DFT results

[SCAN] Sn2Si3C4Ge (R3m, rhombohedral), at 6 GPa: density of states within about 0.2 eV of the Fermi level = 0.102 states/eV per atom
[vdW-DF2] Ru2RhNiAl4 (Pmm2, orthorhombic), ε = -3% along [100], all other strain components zero (remark: doubtful: the average over energy may be far from the value at the Fermi level itself, and can even change the other way): density of states within about 0.2 eV of the Fermi level = 0.242 states/eV per atom
[r2SCAN+D3(BJ)] eta-AuSn4 (Ccce, orthorhombic), biaxial ε_∥ = +1.6%, (001) plane: density of states within about 0.2 eV of the Fermi level = 0.424 states/eV per atom, energy relative to the unstrained cell = 3.883 meV/atom, mean in-plane stress, positive in tension = 1.530 GPa
[SOGGA] CoPt7 (Fm-3m) (remark: doubtful): density of states within about 0.2 eV of the Fermi level = 1.424 states/eV per atom, spin polarisation near the Fermi level = -33.16 %
[r2SCAN meta-GGA] Sr2MgLi (P4mm, tetragonal): density of states within about 0.2 eV of the Fermi level = 0.645 states/eV per atom, mean Fermi velocity = 3.970 10⁵ m/s, Drude plasma energy (mean over directions) = 3.399 eV, Drude plasma energy (in the basal plane) = 3.541 eV, resistivity times mean free path, ρλ (mean over directions) = 25.03 10⁻¹⁶ Ω m², resistivity times mean free path, ρλ (in the basal plane) = 23.65 10⁻¹⁶ Ω m²
[PBEsol+U+SOC] BaSrPt2Ge6 (Amm2, orthorhombic): density of states within about 0.2 eV of the Fermi level = 0.311 states/eV per atom
[r2SCAN meta-GGA] copper (R-3m, rhombohedral): density of states within about 0.2 eV of the Fermi level = 0.288 states/eV per atom, mean Fermi velocity = 10.73 10⁵ m/s, shear modulus (Hill average) = 57.68 GPa, Young's modulus (Hill average) = 154.7 GPa, energy relative to the fcc structure = 6.35 meV/atom, Poisson's ratio (Hill average) = 0.341 [experiment: Cu (Fm-3m): shear modulus 44 GPa (approximate value); Cu (fcc, Fm-3m): Young's modulus 129.8 GPa; Cu (phase not stated): Poisson's ratio 0.34 (298 K, approximate, includes dilute alloys)]
[DFT (PBEsol)] MgLa2Y (P4mm, tetragonal), under biaxial strain of +1.6% in the (001) plane, other dimensions fixed: density of states within about 0.2 eV of the Fermi level = 1.287 states/eV per atom, mean Fermi velocity = 2.808 10⁵ m/s, energy relative to the unstrained cell = 3.459 meV/atom, mean in-plane stress, positive in tension = 1.081 GPa
[r2SCAN meta-GGA] Zr2MoS6 (C2/m): density of states within about 0.2 eV of the Fermi level = 0.344 states/eV per atom, spin polarisation near the Fermi level = 99.86 %, largest spin moment on one atom = 1.519 μB
[TASK] FeCo4Mn (P3m1): density of states within about 0.2 eV of the Fermi level = 0.986 states/eV per atom, spin polarisation near the Fermi level = -75.31 %, largest spin moment on one atom = 3.673 μB
[HISS] WCu (P63/mmc): density of states within about 0.2 eV of the Fermi level = 0.707 states/eV per atom, mean Fermi velocity = 3.463 10⁵ m/s
[DFT (PBEsol)] ZrTiPt (Imma, orthorhombic): density of states within about 0.2 eV of the Fermi level = 0.959 states/eV per atom, shear modulus (Hill average) = 78.51 GPa, Young's modulus (Hill average) = 205.1 GPa, Drude plasma energy (mean over directions) = 3.191 eV, resistivity times mean free path, ρλ (mean over directions) = 13.62 10⁻¹⁶ Ω m², Poisson's ratio (Hill average) = 0.306
[HSE06 hybrid DFT] YAg4Al (F-43m, cubic) (remark: doubtful: the average over energy may be far from the value at the Fermi level itself, and can even change the other way): density of states within about 0.2 eV of the Fermi level = 0.126 states/eV per atom
[HSE06 hybrid DFT] HfGeS (P4/nmm, tetragonal): density of states within about 0.2 eV of the Fermi level = 0.080 states/eV per atom
[HSE06 hybrid DFT] SrNiZnGe2 (I4mm, tetragonal): density of states within about 0.2 eV of the Fermi level = 0.344 states/eV per atom
[r2SCAN meta-GGA] LaZrCo2Ga2 (P-3m1, trigonal): density of states within about 0.2 eV of the Fermi level = 0.717 states/eV per atom
[SCAN] ScHfN2 (P4/mmm, tetragonal): density of states within about 0.2 eV of the Fermi level = 0.211 states/eV per atom, mean Fermi velocity = 9.375 10⁵ m/s
[DFT (PBEsol)] AgZn2Ga (R3m), +2.25% shear strain between [1-100] and [11-20]: density of states within about 0.2 eV of the Fermi level = 0.275 states/eV per atom, mean Fermi velocity = 9.946 10⁵ m/s, energy relative to the unstrained cell = 0.377 meV/atom, shear stress = 0.343 GPa
[DFT-LDA] NbVW (Imma, orthorhombic): density of states within about 0.2 eV of the Fermi level = 0.485 states/eV per atom
[r2SCAN+SOC] Pt5Ni (P4/mmm, tetragonal): density of states within about 0.2 eV of the Fermi level = 1.210 states/eV per atom, largest spin moment on one atom = 0.960 μB, largest orbital moment on one atom, in size = 0.060 μB
[DFT (PBEsol)] YC6 (R-3m, rhombohedral): density of states within about 0.2 eV of the Fermi level = 0.223 states/eV per atom
[DFT-LDA] Ta2P3 (P-6m2, hexagonal), keeping the Mo2P3 lattice: density of states within about 0.2 eV of the Fermi level = 0.611 states/eV per atom
[r2SCAN+SOC] IrRhZnGa (F-43m, cubic), under biaxial strain of +3% in the (110) plane, other dimensions fixed: density of states within about 0.2 eV of the Fermi level = 0.268 states/eV per atom, mean Fermi velocity = 8.291 10⁵ m/s, energy relative to the unstrained cell = 35.38 meV/atom, mean in-plane stress, positive in tension = 12.85 GPa
[PBEsol+SOC] YCoAl2 (Cmcm): density of states within about 0.2 eV of the Fermi level = 0.779 states/eV per atom